Computed values

Crystal  Symmetry  System  Functional  Highest power factor over relaxation time (300 K) [×10¹⁰ W/(m K² s)]  Highest power factor over relaxation time (600 K) [×10¹⁰ W/(m K² s)]  Highest power factor over relaxation time (900 K) [×10¹⁰ W/(m K² s)]
C14H6AgN7O3  Cm, monoclinic  n-type carriers  HSE06 with spin–orbit coupling  10  15  15